Simulation summary

tetragonal ThRu$_{2}$P$_{2}$ (space group #139)
functional: anisotropic Eliashberg theory in PBEsol
anisotropic Eliashberg T$_{c}$: 0.6 K

rhombohedral RuIrInSn$_{3}$ (space group #160)
functional: anisotropic Eliashberg theory in PBEsol
anisotropic Eliashberg T$_{c}$: 4.5 K

tetragonal Zr$_{2}$Ga (space group #140)
functional: anisotropic Eliashberg theory in PBEsol
anisotropic Eliashberg T$_{c}$: 1.8 K
lab value: superconducting temperature 0.38 K (C16)

Ca2Rh (space group Fm-3m)
functional: anisotropic Eliashberg theory in PBEsol
anisotropic Eliashberg T$_{c}$: 0.0 K

rhombohedral Ra$_{4}$AuHg$_{2}$Tl (space group #166)
functional: anisotropic Eliashberg theory in PBEsol
anisotropic Eliashberg T$_{c}$: 0.4 K

Mg2IrH4 (space group C2/m)
functional: anisotropic Eliashberg theory in PBEsol
anisotropic Eliashberg T$_{c}$: 8.7 K

cubic PdBiSb (space group #198)
functional: anisotropic Eliashberg theory in PBEsol
anisotropic Eliashberg T$_{c}$: 0.2 K

tetragonal RhPb$_{2}$ (space group #139)
functional: anisotropic Eliashberg theory in PBEsol
anisotropic Eliashberg T$_{c}$: 7.6 K
lab value: RhPb2 (C16, I4/mcm): superconducting temperature 2.66 K

hexagonal NaSrHg$_{2}$Sn$_{2}$ (space group #187)
functional: anisotropic Eliashberg theory in PBEsol
anisotropic Eliashberg T$_{c}$: 3.0 K

Li2Ca3Al7 (space group R-3m)
functional: anisotropic Eliashberg theory in PBEsol
anisotropic Eliashberg T$_{c}$: 0.0 K

Ti2NbAs (space group P42/mmc)
functional: anisotropic Eliashberg theory in PBEsol
anisotropic Eliashberg T$_{c}$: 16.8 K

cubic LaSb$_{3}$ (space group #221)
functional: anisotropic Eliashberg theory in PBEsol
anisotropic Eliashberg T$_{c}$: 4.9 K